crystal; symmetry; system; method; remark; vacuum work function [eV]
Pt3Ag; R-3m; (11-20) surface, 8.3 Å film; r2SCAN+SOC; -; 4.9
intermetallic LaYAgAl; No. 99; (110) face, 5.0 Å slab; PBEsol; -; 3.0
intermetallic Ru3Rh3Co2; No. 166; (11-20) face, 6.6 Å slab; PBEsol; -; 4.5
intermetallic NbCuAl; No. 107; (100) face, 7.2 Å slab; r²SCAN; -; 3.9
intermetallic ScTi2Ga4; No. 139; (101) face, 12.5 Å slab; LDA; -; 4.6
intermetallic FeCo8; No. 139; (100) face, 14.8 Å slab; HSE06; doubtful: the run may have ended in a false, metastable or unconverged electronic or spin state; 4.1
intermetallic Mn2FeAl3; No. 123; (101) face, 5.4 Å slab; PBEsol; -; 4.0
YNiAl2; Cmmm; (100) surface, 4.2 Å film; PBEsol; -; 3.9